Within r2SCAN-D4//ωB97X-D3(BJ), the gas-phase dissociative electron attachment e⁻ + NiMe2 → NiMe⁻ + CH3 (remark: not checked against measurements; a ground state's spin is unsure) is found to have a thermochemical threshold energy at 0 K of 1.34 eV.

Within PBEsol on HSE06 geometries, the (H(i)–Sn(Si)) defect complex in diamond cubic Si (charge 0, spin 1/2, about C3v symmetry, nucleus: Si with 4 Si at 2.35 to 2.36 Å, 3.95 Å from the atom with the most spin, mean of 3 alike) (remark: this charge is never the stable one; sensitive to the k-mesh; the isotropic part lacks core polarization) is found to have an isotropic ²⁹Si hyperfine coupling a of -6.59 MHz and an axial ²⁹Si hyperfine coupling b (A∥ = a + 2b) of -2.86 MHz.

A Si atom (bonded to 4 O at 1.59 to 1.65 Å; 3.5 Å from the defect's centre; 2.2 Å into the amorphous SiO2 from the interface) at an O vacancy (charge 0; 1.2 Å into the amorphous Al2O3 from the interface) in a stack of amorphous Al2O3 on amorphous SiO2 was studied in HSE06 ΔSCF (remark: atoms' shifts narrowly missed their lab check; one small model of the interface; the frozen core made Si's shifts 12% too large in test molecules), where its core-level Si 2p binding-energy shift (relative to the same atom without the defect) equals -0.19 eV.

Within RPBE on r2SCAN+rVV10 geometries, a single Ir adatom on freestanding graphene with a divacancy passivated by 4 H atoms, one per edge atom (remark: the same calculation in r2SCAN+rVV10 missed its lab check; a lower state that displaces an atom of the sheet isn't counted) is found to have a binding energy (at its deepest site, against the free atom, positive if bound) of 3.18 eV and an energy relative to an adatom on the pristine sheet (at its deepest site) of -2.53 eV.